Simulation summary

With GGA-PBE, we obtain for Al1 Li1 S2 [P3m1] a formation energy of -0.90 eV/atom.